Task: estimate the HISS result for an intact Hf–O bond close to the HfO2/Si(001) interface (1.7 Å into the amorphous HfO2 from interface 1, the upper (001) face of Si against HfO2, total charge 0, reaction: among the atoms of Hf-O + H2O, a step that breaks Si-O, Hf-O and O-H and forms Si-O, Si-O and O-H) (remark: one path at one site in one model; not checked against measurements).
Answer: reaction energy ΔEr (EFS − EIS) 1.55 eV

Q: What does r²SCAN give for nickel at the Σ11 [1-10](332) symmetrical tilt grain boundary in body-centered cubic molybdenum (substitutional solute on the Mo site, 1.07 atoms nm⁻²)?
A: The minimum Ni-Mo distance is 2.48 Å, the Bader-analysis charge state of the nickel solute (negative = electrons gained) is -0.68 e and the additional expansion perpendicular to the boundary plane vs. the clean boundary is -0.07 Å.

Task: estimate the r²SCAN+rVV10 result for the previously adsorbate-free (110) face of rutile-structure GeO2 loaded with 1.9 HCl per square nanometer (A = 1.07 nm² per surface cell) (remark: from a provisional projection; sensitive to the slab's thickness).
Answer: mean H-O ICOHP for added H bonded to 1 O -8.91 eV and ICOBI-derived mean bond order of H–O bonds formed by added H having 1 O in the first coordination shell 0.73

Q: What does r²SCAN ΔSCF on r²SCAN+rVV10 geometries give for an F atom (bonded to B, and to Hf of the surface; one of 2 alike) of intact adsorbed BF3 on fluorinated monoclinic HfO2(001), with 7.6 bridging F per nm² (coverage 0.95 per nm²) (remark: not checked against measurements; one of several forms of this termination; the surface is metastable, as it has a lower form)?
A: The F 1s binding energy shift relative to F bonded to B in gas-phase BF3 is -2.72 eV, the F 1s BE shift, initial-state part (reference: F bonded to B in gas-phase BF3) is -0.51 eV and the final-state relaxation contribution to the F 1s chemical shift from fluorine bonded to boron in the free BF3 molecule is -2.21 eV.

Task: estimate the HSE06 at r²SCAN's lattice result for C incorporated on the O sublattice neighboring Si incorporated on the Ga sublattice in monoclinic Ga2O3 (0 charge state, on 3-fold oxygen and 4-fold gallium sites, in C1 symmetry).
Answer: average distance between the defect Si atom and 3 neighboring O atoms 1.672 Å and carbon–silicon bond distance in the defect center 1.774 Å

Q: What does LAK with a full core hole on r²SCAN geometries give for an O atom (neighbours Ga at 1.81 Å (which has 4 O), Ga at 1.89 Å (4 O), In at 2.15 Å (6 O)) in amorphous InGaZnO4 (cooled at 3 K/ps) (defect-free, quenched sample 5, 1 eV broadening, energy scale calibrated to ZnO's measured peak) (remark: not checked against measurements; a learned potential made the glass)?
A: The O K-edge absorption intensity at the top of peak 1 of 4 (as a cross section) is 1.06 Mb, the maximum cross-section σ_max of O K-edge absorption peak 2 of 4 is 0.98 Mb, the O K-edge absorption cross section at the 3rd of 4 peaks is 0.71 Mb and the O K-edge absorption cross section at the 4th of 4 peaks is 0.35 Mb.

Task: estimate the GGA-PBEsol result for a 5-atom Fe cluster on bare Si(100), with buckled dimers (p(2×2)) (unreacted with the surface) (remark: the same calculation in r2SCAN+rVV10 missed its lab check; an atom lies within the surface; rests on an intact structure that is metastable against reacting with the surface; the flat form isn't level).
Answer: energy of the non-flat (heaped or upright) geometry referenced to the flat-lying geometry 0.96 eV

Task: estimate the rev-vdW-DF2 result for the reaction CH2NH2* → CH2NH* + H* on Al/Ru-terminated RuAl(110).
Answer: N–H distance in the transition state, breaking bond 1.43 Å, TS imaginary mode frequency with a frozen slab (absolute value) 1131 1/cm, Bader charge on the adsorbate in the transition state (net) -0.19 e and ZPE correction to the forward barrier -0.23 eV

Task: estimate the r²SCAN result for a Ga atom (bonded to 6 O; to 5 O without the defect; 2.46 Å from the defect) at interstitial H (charge -1; as a hydroxyl; nearest metals Zn at 2.4 Å, Ga at 2.4 Å, Ga at 2.5 Å, Ga at 2.7 Å and In at 2.9 Å) in amorphous InGaZnO_x (In/Ga/Zn molar ratio 3/2/1) (remark: not checked against measurements; a learned potential made the glass; metals trap two of the electrons, and in HSE06 such forms are almost never as stable as charge +1; includes a lasting rearrangement of the glass; without the cell's charged background, about 0.2 eV higher per unit of positive charge; with the core hole its sign may differ).
Answer: Ga 1s binding energy shift in the initial-state approximation, relative to the Ga mean in the pristine film -0.27 eV and initial-state chemical shift of the Ga 1s XPS binding energy from the same atom's defect-free value -0.31 eV

Q: What does ωB97X-D3(BJ) give for the gas-phase ligand exchange Hf(N(CH3)2)3Cp + AlCl3 → Hf(N(CH3)2)3Cl + AlCpCl2?
A: The new Hf–Cl bond length in the first product is 2.41 Å, the Hf–Cl Mayer bond order in the first product (new bond) is 1.01, the Hf Hirshfeld charge (first product) is 0.65 e, the Al-C bond length in the second product (bond formed by the reaction) is 2.19 Å, the Al–C Mayer bond order in the second product (new bond) is 2.18 and the Al Hirshfeld charge (product 2) is 0.46 e.

Q: What does r²SCAN ΔSCF give for a Ga atom (neighbours O at 1.87, 1.93, 1.95, 1.96 and 1.98 Å; nearest metal Zn at 2.87 Å) in amorphous InGaZnO_x (In/Ga/Zn molar ratio 2/1/3) (pristine structure from quench run 3) (remark: not checked against measurements; a learned potential made the glass)?
A: The XPS chemical shift ΔEb of the Ga 2p level relative to its mean in the defect-free film is -0.22 eV.

Q: What does r²SCAN give for vacancy-mediated migration of Nb in RuTi [Pm-3m, #221] (substituting for Ru, as a complex with a vacant Ru site) (remark: a structure wasn't relaxed in its final electronic state)?
A: The Bader charge of Nb in the lowest-energy configuration is -0.28 e, the μ(Nb) in the lowest-energy state is 0 μB, the defect-induced volume change upon relaxation, lowest-energy state is 0.7 Å^3, the closest Nb-Ti contact in the lowest-energy structure is 2.66 Å and the closest Nb-Ru contact in the lowest-energy structure is 3.10 Å.

Task: estimate the HSE06 on r²SCAN+rVV10 geometries result for polar orthorhombic HfO2 (space group 29) with cation-site Be at 3.12% and compensating O vacancies on 1.56% of the O sublattice (epitaxially strained to the (001) plane of the polar phase at -2% biaxial strain, in its own lowest-energy orientation, single Hf31BeO63 SQS) (remark: not checked against measurements).
Answer: calculated electronic band gap (counting any defect levels) 5.4 eV

Q: What does B3LYP-D4/C-PCM give for HF2⁻-induced cleavage of the Si-C bond of SiF3-CH2F in water (cluster model of an as-deposited or plasma-treated low-k film) (3 extra explicit H2O, [etchant] = 1 M, associative pathway) (remark: this method missed its lab check)?
A: The Gibbs free energy increase at 25 °C between the two points that define the ωB97M-V barrier is 111.9 kJ/mol.

Task: estimate the ωB97M-V/SMD//B3LYP-D4 result for the aqueous cleavage of the Si-Ge bond of Si(GeH3)3-GeH3 (a cluster model of SiGe) by NH2O⁻ (3 further explicit waters, etchant at 1 mol/L, associative path) (remark: this method missed its lab check).
Answer: electronic energy ΔE of the prereaction complex referenced to the free reactants -31.1 kJ/mol, electronic energy of the first transition state (Si-O bond formation) relative to the separated reactants -24.5 kJ/mol, Eel(INT1, adduct) − Eel(separated reactants) -49.9 kJ/mol, electronic energy of the second intermediate (bond cleaved, new group on the central atom) relative to the separated reactants -22.8 kJ/mol, ΔEel of the H-transfer transition state TS3 vs. separated reactants 28.5 kJ/mol and ΔEel(separated reactants → product complex) -93.2 kJ/mol

Q: What does CCSD(T)//ωB97X-D3(BJ) give for gas-phase abstraction from SiCl(CH3)3 by CH3 to form Si(CH3)3 and CH3Cl?
A: The molar reaction enthalpy ΔrH at T = 298 K is 145.6 kJ/mol.

Task: estimate the r²SCAN result for an unsupported 1.19-nm-thick nanosheet with (101) faces, made of MoSi2 [I4/mmm, #139] (12-atomic-layer slab, Si-terminated on both sides, unrelaxed spacing of 0.99 Å to the subsurface Mo layer, ordered F adlayer (7.4 atoms/nm²) on the top surface, T = 300 K, transport along [010], projected onto atomic spheres).
Answer: fraction of the ballistic conductance carried by layer 6 from the top (Si) 0.9 %, fraction of the ballistic conductance carried by layer 7 from the top (Si) 1.1 %, fraction of the ballistic conductance carried by layer 8 from the top (Mo) 20.2 %, fraction of the ballistic conductance carried by layer 9 from the top (Si) 2.1 %, fraction of the ballistic conductance carried by layer 10 from the top (Si) 2.3 % and fraction of the ballistic conductance carried by layer 11 from the top (Mo) 48.2 %

Task: estimate the r²SCAN+rVV10 result for the band of the rock of NH2 bonded to Si (3 modes per cell) at the reacting site before the step N-H* + Si(nPr)(OMe)3 → N-Si(nPr)(OMe)2* + MeOH on β-Si3N4(0001) covered with NH2 (6.0 nm⁻²) and NH (6.0 nm⁻²) (A_cell = 1.5 nm²) (remark: such values missed their lab check in r2SCAN+rVV10).
Answer: harmonic band position averaged over modes with intensities as weights 875 1/cm and harmonic wavenumber ν̃ of the deuterated analogue (D instead of H) 697 1/cm

Task: estimate the r²SCAN on HSE06 geometries result for Al on Zr's site next to a vacancy of O in monoclinic ZrO2 [P21/c] (charge 0, spin 1/2, on the O site with 3 Zr at a mean 2.09 Å, about C1 symmetry, nucleus: Al with 5 O at 1.84 to 2.02 Å, part of the defect, 4.39 Å from the atom with the most spin) (remark: the isotropic part lacks core polarization).
Answer: isotropic ²⁷Al HFCC 24.4 MHz and axial part b of the aluminum-27 hyperfine interaction (A∥ = A_iso + 2b) 1.70 MHz

Task: estimate the ωB97X-D3(BJ) result for the reactant complex of the gas-phase abstraction Ni(tmeda)Cl2 + Cl → Ni(CH3N(CH2)CH2CH2N(CH3)CH3)Cl2 + HCl (doublet; tmeda: tetramethylethylenediamine) (remark: spin-contaminated).
Answer: C-H bond length (bond that breaks during the reaction) 1.10 Å, Mayer bond order of the reaction's scissile C–H bond 0.94, r(Cl–H) for the bond made in the reaction 2.75 Å and Mayer bond index of the Cl-H bond that the reaction creates 0.02

Q: What does HSE give for a Si dangling bond (backed by two Si and one O) with Sb in place of the Si near the interface of HfO2/SiO2 on Si(001) (0.5 Å inside the Si from interface 4, where its bottom (001) surface meets SiO2) (remark: one site in one model; not checked against measurements)?
A: The passivation reaction energy (negative if exothermic) exchanging atoms with rhombohedral Sb and Si (Fermi level at mid-gap of Si) is 0.01 eV.

Q: What does r²SCAN with HSE06 band edges give for Cl incorporated on the Se sublattice in ordered Mg0.125Zn0.875Se [F-43m, #216] (ordered alloy, 16e, first shell of 3 Zn and 1 Mg at 2.47 Å on average, atoms exchanged with elemental reservoirs) (remark: not checked against measurements)?
A: The formation energy for EF in the middle of the band gap is -0.36 eV and the stable charge state q at midgap EF is 1 e.

Q: What does transition-state theory on r²SCAN+rVV10 give for a single Ag adatom on Ta(110) under 1.5% of biaxial tension (remark: not checked against measurements)?
A: The Γ_hop per path in the easiest direction at 25 °C is 1.2e+07 s⁻¹, the Γ_hop per path in the easiest direction at 100 °C is 1.1e+08 s⁻¹, the Γ_hop per path in the easiest direction at 250 °C is 1.5e+09 s⁻¹ and the Γ_hop per path in the easiest direction at 400 °C is 6.5e+09 s⁻¹.

Task: estimate the HSE06+D3(BJ) result for interstitial H near the interface of amorphous Al2O3 on monolayer MoS2 (2.4 Å into the amorphous Al2O3 from interface 1, bonded to 1 O at charge +1, bonded to 1 H at charge -1, Fermi level at the VBM of monolayer MoS2, against H2 molecules) (remark: one site in one model; the defect moves or rebonds away from this site; not checked against measurements).
Answer: ΔEf, charge state -1 3.37 eV